Within DFT (r2SCAN), Ni2FeO4 (space group Fd-3m) is found to have a bulk modulus B of 206 GPa.
Within DFT (r2SCAN), Hf2GaSb3 (space group P-4m2) is found to have a bulk modulus B of 101 GPa.